Crystal & Symmetry & Method & Mean distance from the I site to its first shell of neighbours [Å] \\
\hline
C$_{7}$H$_{4}$I$_{2}$O & P2$_{1}$ & HSE06+D3 & 2.080 \\